Task: estimate the r2SCAN shifted to the HSE06 gap result for Rb$_3$SiH$_7$ (P4/mbm, tetragonal).
Answer: direct-transition absorption onset at α = 1 × 10⁴ cm⁻¹ 4.33 eV, calculated absorption threshold measured from the band-gap energy 0.45 eV, direct-transition absorption onset at α = 10 × 10⁴ cm⁻¹ 5.03 eV, linear absorption coefficient (direct transitions, 589 nm) 0.00 per μm and η$_{max}$ of an ideal 0.5 μm thick solar cell (direct transitions only) 0.0 %

Q: What does r2SCAN shifted to the HSE06 gap give for AuSiF6 (P-1)?
A: The direct-transition absorption onset at α = 1 × 10⁴ cm⁻¹ is 3.25 eV, the calculated absorption threshold measured from the band-gap energy is 0.01 eV, the direct-transition absorption onset at α = 10 × 10⁴ cm⁻¹ is 5.03 eV, the linear absorption coefficient (direct transitions, 589 nm) is 0.00 per μm and the η$_{max}$ of an ideal 0.5 μm thick solar cell (direct transitions only) is 0.7 %.